Computed values

gas-phase oxidative addition Ir(C2H4)(acac) + NH3 → IrH(C2H4)(acac)(NH2), acac: acetylacetonate
functional: ωB97X-D3(BJ)
Hirshfeld charge on Ir in the product: 0.27 e

the gas-phase oxidative addition Ir(CH2CHCH2)(CO)2 + SiH2Cl2 → Ir(CH2CHCH2)(SiH2Cl)Cl(CO)2
functional: ωB97X-D3(BJ)
Hirshfeld charge on Ir in the product: 0.12 e

gas-phase insertion reaction of SiCl₂ with IrF₆ giving Ir(SiCl₂F)F₅
functional: ωB97X-D3(BJ)
remark: a species has a lower, rearranged form
Hirshfeld charge on Ir in the product: 0.66 e
Hirshfeld charge on Si in the product: 0.39 e

formation of IrH(Me-amd)(SiH₃)(CO)₂ from Ir(Me-amd)(CO)₂ and SiH₄ by gas-phase oxidative addition, Me-amd: N,N'-dimethylacetamidinate
functional: ωB97X-D3(BJ)
Hirshfeld charge on Ir in the product: 0.11 e

formation of Ir(CH₂CHCH₂)(SiH₂Cl)Cl(CO)₃ from Ir(CH₂CHCH₂)(CO)₃ and SiH₂Cl₂ by gas-phase oxidative addition
functional: ωB97X-D3(BJ)
Hirshfeld charge on Ir in the product: 0.10 e

gas-phase oxidative addition Ir(EtCp) + CH4 → IrH(EtCp)(CH3)
functional: ωB97X-D3(BJ)
Hirshfeld charge on Ir in the product: 0.14 e

the gas-phase oxidative addition Ir(acac) + SiH2Cl2 → Ir(SiH2Cl)(acac)Cl, acac: acetylacetonate
functional: ωB97X-D3(BJ)
Hirshfeld charge on Ir in the product: 0.24 e

gas-phase oxidative addition Ir(EtCp) + CH3CH2I → Ir(C2H5)(EtCp)I
functional: ωB97X-D3(BJ)
Hirshfeld charge on Ir in the product: 0.18 e